Ti3GeC2 (P63/mmc) by isotropic Eliashberg theory in PBEsol => superconducting critical temperature T_c from the isotropic Eliashberg equations 0.0 K
CuWO2(AsO4) (Pnma) by r²SCAN => ΔH_f -1.58 eV/atom